{"compound": "CuRu₂Sc₃ (110) surface", "space_group": "P4/mmm, no. 123", "system": "9.1 Å slab", "method": "r2SCAN-L", "remark": "doubtful: it includes the strain energy of another functional's geometry", "surface energy [J/m2]": 1.75}
{"compound": "IrO2", "space_group": "P42/mnm", "system": "(100) surface, 11.2 Å film", "method": "DFT (PBEsol)", "surface energy [J/m2]": 2.24}
{"compound": "copper antimony disulphide (001) surface", "space_group": "C2/c, no. 15", "system": "8.0 Å slab", "method": "DFT (PBEsol)", "surface energy [J/m2]": 0.09}
{"compound": "InMgLiO₃ (010) surface", "space_group": "Imm2, no. 44", "system": "6.4 Å slab", "method": "HSE06 hybrid DFT", "surface energy [J/m2]": 0.91}
{"compound": "Al₂Mo₂Ti (100) surface", "space_group": "P4/mbm, no. 127", "system": "6.7 Å slab", "method": "TM", "remark": "doubtful: it includes the strain energy of another functional's geometry", "surface energy [J/m2]": 3.05}
{"compound": "Ca₂SrTe₃ (11-20) surface", "space_group": "P-3m1, no. 164", "system": "13.6 Å slab", "method": "HSE06 hybrid DFT", "surface energy [J/m2]": 0.62}
{"compound": "AuLaS₂ (010) surface", "space_group": "C2/m, no. 12", "system": "4.6 Å slab", "method": "HSE06 hybrid DFT", "remark": "doubtful: it includes the strain energy of another functional's geometry", "surface energy [J/m2]": 0.39}
{"compound": "Ga₄N₂PAs (010) surface", "space_group": "Cm, no. 8", "system": "5.3 Å slab", "method": "DFT-LDA", "remark": "doubtful: it includes the strain energy of another functional's geometry", "surface energy [J/m2]": 0.69}
{"compound": "WTa (110) surface", "space_group": "Fd-3m, no. 227", "system": "6.8 Å slab", "method": "HSE06 hybrid DFT", "remark": "doubtful: it includes the strain energy of another functional's geometry", "surface energy [J/m2]": 3.22}
{"compound": "Sc₄SiTe₃ (100) surface", "space_group": "I4/mmm, no. 139", "system": "14.2 Å slab", "method": "MACE-MPA-0 (machine-learned potential)", "surface energy [J/m2]": 0.39}
{"compound": "Li2UN2", "space_group": "P-3m1", "system": "(11-20) surface, 6.9 Å film", "method": "r2SCAN meta-GGA", "surface energy [J/m2]": 1.10}
{"compound": "Sn₂AgSb (11-20) surface", "space_group": "R-3m, no. 166", "system": "8.4 Å slab", "method": "PET-OMat-S (machine-learned potential)", "surface energy [J/m2]": 0.34}
{"compound": "AgLaCaTe₃ (010) surface", "space_group": "P2₁/m, no. 11", "system": "10.8 Å slab", "method": "DFT (PBEsol)", "surface energy [J/m2]": 0.71}
{"compound": "L12-ordered Cu₃Ag (111) surface", "system": "6.4 Å slab", "method": "DFT (PBEsol)", "remark": "doubtful: the k-mesh, or the interpolation on it, may be too coarse", "surface energy [J/m2]": 1.43}
{"compound": "Pd₂Co₃Fe (10-10) surface", "space_group": "P-3m1, no. 164", "system": "6.8 Å slab", "method": "HSEsol", "remark": "doubtful: it includes the strain energy of another functional's geometry", "surface energy [J/m2]": 1.84}
{"compound": "Sc₃As₂S (001) surface", "space_group": "Immm, no. 71", "system": "11.3 Å slab", "method": "mBEEF", "remark": "doubtful: it includes the strain energy of another functional's geometry", "surface energy [J/m2]": 1.42}
{"compound": "VTiO₄ (110) surface", "space_group": "I4₁md, no. 109", "system": "11.4 Å slab", "method": "r2SCAN+D3(BJ)", "remark": "doubtful: it includes the strain energy of another functional's geometry", "surface energy [J/m2]": 0.97}
{"compound": "Cu₂MnMgS₄ (100) surface", "space_group": "I-42m, no. 121", "system": "5.3 Å slab", "method": "r2SCAN meta-GGA", "surface energy [J/m2]": 1.03}
{"compound": "Ga₄CuIr₂Sr (11-20) surface", "space_group": "R-3m, no. 166", "system": "8.5 Å slab", "method": "HSE06 hybrid DFT", "remark": "doubtful: it includes the strain energy of another functional's geometry", "surface energy [J/m2]": 1.04}
{"compound": "SnS", "space_group": "P212121", "system": "(001) surface, 8.3 Å film", "method": "SevenNet-0 (machine-learned potential)", "surface energy [J/m2]": 0.15}
{"compound": "Hf₂Y₂N₃ (010) surface", "space_group": "C2/m, no. 12", "system": "6.7 Å slab", "method": "PET-OMAD-S (machine-learned potential)", "surface energy [J/m2]": 1.86}
{"compound": "AuAl8", "space_group": "I4/mmm", "system": "(110) surface, 12.0 Å film", "method": "HSE06 hybrid DFT", "remark": "doubtful: it includes the strain energy of another functional's geometry", "surface energy [J/m2]": 1.00}
{"compound": "RhRaF₆ (11-20) surface", "space_group": "R-3m, no. 166", "system": "3.8 Å slab", "method": "DFT (PBEsol)", "surface energy [J/m2]": 0.23}
{"compound": "TiSbTe", "space_group": "Immm", "system": "(001) surface, 12.9 Å film", "method": "HSE06 hybrid DFT", "remark": "doubtful: it includes the strain energy of another functional's geometry", "surface energy [J/m2]": 1.52}